DFT results

tetragonal intermetallic CaZrIn3Sn3 [P4mm, #99], neutral tin interstitial, 32-atom cell, μ_i = μ_i(pure element)
functional: PET-OMat-S (machine-learned potential)
remark: doubtful
defect formation energy: 1.72 eV

trigonal Si6Ge5Sn [P3m1, #156], neutral silicon vacancy defect (site 4 of 6), 36-atom cell, μ_i = μ_i(pure element)
functional: PET-OMat-S (machine-learned potential)
defect formation energy: 2.92 eV

rhombohedral iron cobalt oxide Fe3Co3O8 [R-3m, #166], neutral antisite iron on the cobalt sublattice (6-fold site), 28-atom cell, μ_i = μ_i(pure element)
functional: PW91
remark: doubtful: it includes the strain energy of another functional's geometry
defect formation energy: -0.23 eV

tetragonal HZO [P-4m2, #115], neutral zirconium vacancy defect, 24-atom cell, μ_i = μ_i(pure element)
functional: DFT-LDA
remark: doubtful: it includes the strain energy of another functional's geometry
defect formation energy: 17.45 eV

tetragonal zirconium tantalum carbide ZrTaC2 [P4/mmm, #123], neutral carbon vacancy defect (next to 4 Ta and 2 Zr), 32-atom supercell at -1.6% equibiaxial strain parallel to (001), pure elements as reservoirs
functional: DFT (PBE)
defect formation energy: 0.65 eV

Sb4S3Te3, neutral antimony vacancy defect (next to 5 S and 1 Te) in a sheet, 20-atom cell, μ_i = μ_i(pure element)
functional: r2SCAN+SOC
remark: doubtful: it includes the strain energy of another functional's geometry
defect formation energy: 1.15 eV

trigonal indium aluminum nitride In5AlN6 [P3m1, #156], neutral nitrogen vacancy defect (site 6 of 6), 36-atom cell, μ_i = μ_i(pure element)
functional: DFT (PBEsol)
remark: doubtful
defect formation energy: 2.19 eV

WSSe, neutral W vacancy in a sheet, 36-atom cell, from the pure elements
functional: DFT (r2SCAN)
remark: doubtful: it includes the strain energy of another functional's geometry
defect formation energy: 6.13 eV

dhcp aluminum [P6_3/mmc, #194], neutral vacancy (site 2 of 2), 48-atom cell, μ_i = μ_i(pure element)
functional: DFT (PBE)
defect formation energy: 0.58 eV

cubic titanium dihydride, neutral carbon interstitial, Ti-rich case, periodic cell with 48 atoms
functional: SevenNet-l3i5 (machine-learned potential)
defect formation energy: 1.46 eV

orthorhombic tungsten molybdenum telluride WMo3Te8 [Imm2, #44], neutral antisite tungsten on the molybdenum sublattice (site 1 of 2), 24-atom cell, μ_i = μ_i(pure element)
functional: optB88-vdW
remark: doubtful: it includes the strain energy of another functional's geometry
defect formation energy: 0.66 eV

Mo3GeSi5 [Fmm2], neutral Mo vacancy (next to 1 Ge and 9 Si), 27-atom cell, from the pure elements
functional: r2SCAN+SOC
remark: doubtful: it includes the strain energy of another functional's geometry
defect formation energy: 4.01 eV

Sn3SiO8 [Cmmm], neutral H interstitial, 24-atom cell, from the pure elements
functional: DFT (PBEsol)
defect formation energy: 0.93 eV

monoclinic Ga2Al2BP5 [Cm, #8], neutral phosphorus vacancy defect (next to 3 B and 1 Ga), 30-atom cell, μ_i = μ_i(pure element)
functional: DFT (PBE)
defect formation energy: 2.38 eV

rhombohedral zinc silicon nitride [R-3m, #166], neutral nitrogen vacancy defect, 28-atom cell, μ_i = μ_i(pure element)
functional: AM05
remark: doubtful: it includes the strain energy of another functional's geometry
defect formation energy: 4.46 eV

hexagonal WMoS2Te2 [P-6m2, #187], neutral sulfur vacancy defect, 24-atom cell, μ_i = μ_i(pure element)
functional: DFT-LDA
remark: doubtful: it includes the strain energy of another functional's geometry
defect formation energy: 4.06 eV